First-principles data

With r²SCAN, we obtain for diffusion of the pair of substitutional Mo and a vacancy on Al sites along the (211) twin boundary in θ-CuAl2 (remark: not checked against measurements) a segregation energy of the defect from the CuAl$_{2}$ lattice interior (negative = trapped at the boundary) of -0.70 eV.